{"compound": "Ru on top of ZnO(0001)", "method": "r2SCAN with HSE06 band edges", "remark": "this method failed its lab check", "Schottky barrier to the conduction band [eV]": 0.73, "Schottky barrier to the valence band [eV]": 1.77, "experimental value": "Ru on ZnO: Schottky barrier for electrons = 0.76 eV (film)"}